PET-OMat-S (machine-learned potential) gives VMnFeSn (F-43m) a minimum optical phonon frequency ω_min at the Γ point (imaginary modes negative) of 157.2 1/cm.

WC gives Li₂LuAlO₄ (I-42m) a theoretical Eg^dir of 4.859 eV.